Simulation summary

[DFT-r2SCAN] Pt2RuNiSi4 (Pm, monoclinic): avg. NN distance at the Ru site (10 neighbors) = 2.593 Å